DFT results

Q: What does r²SCAN+rVV10 give for the reaction O-Zr(C5H5)(NMe2)2* + NH3 → O-Zr(NH2)(NMe2)2* + CpH (co-reactant's ligand exchange; following O-H* + ZrCp(NMe2)3 → O-Zr(C5H5)(NMe2)2* + HNMe2; the grafted Zr is bonded to one O of the surface) on hydroxylated α-cristobalite SiO₂(101) (single silanols, 4.9 OH/nm²) (1.63 nm² cell) (remark: this method missed its lab check on barriers; a barrierless path may exist; a higher saddle may lie on the way)?
A: The intrinsic activation energy (adsorbed state to transition state) is 1.63 eV, the transition-state energy relative to the separated reactants is 0.93 eV, the reverse barrier from the adsorbed products is 0.35 eV and the overall kinetic barrier (largest E_later − E_earlier over all pairs of states, counting desorption) is 1.81 eV.

Q: What does r²SCAN+rVV10 give for the etch step (*Ge)GeF3 + F(g) → *Ge• + GeF4(g) (F• breaking the last Ge-Ge back bond; once the site has reacted with 2 F2) on (111) surface of germanium with one F atop every top-layer Ge atom (1.25 nm² cell) (remark: this method missed its lab check on barriers; an adsorbed atom starts beneath the surface; no saddle was found; semilocal DFT tends to lower or remove radicals' barriers)?
A: The reaction barrier with respect to the path's starting point is 0.00 eV.

Task: estimate the RPBE//r²SCAN+rVV10 result for the reaction N-W(NtBu)2(NMe2)* + NH3 + NH3 → N-W(NtBu)2(NH2)* + HNMe2 + NH3 (co-reactant's ligand exchange; following N-H* + W(NtBu)2(NMe2)2 → N-W(NtBu)2(NMe2)* + HNMe2; the grafted W is bonded to one NH of the surface) on NH₂/NH-terminated β-Si₃N₄(0001) (6.0 and 6.0 nm⁻², respectively) (1.50 nm² cell) (remark: r2SCAN+rVV10 missed its lab check on barriers; a higher saddle may lie on the way).
Answer: intrinsic activation energy (adsorbed state to transition state) 2.61 eV, transition-state energy relative to the separated reactants 2.56 eV and reverse barrier from the adsorbed products 0.88 eV

Task: estimate the r²SCAN+rVV10 result for the etch step (*Si)2(*SiCl)SnCl + Cl(g) → Sn-Cl-Si, with the radical bridging the two atoms whose bond has parted (Cl• breaking the Sn-Si back bond, from the Sn side; Sn in place of the reacting Si atom) on Si(100)-(2×1), with one Cl on each dimer atom (1.18 nm² cell) (remark: this method missed its lab check on barriers; a barrierless path may exist; its electronic state is in doubt; other bonds change too; semilocal DFT tends to lower or remove radicals' barriers; the saddle may be that of another motion).
Answer: activation barrier from an intermediate 0.42 eV, activation energy of the reverse reaction, measured from an intermediate 1.32 eV and overall barrier (largest rise from any state to a later one) 0.42 eV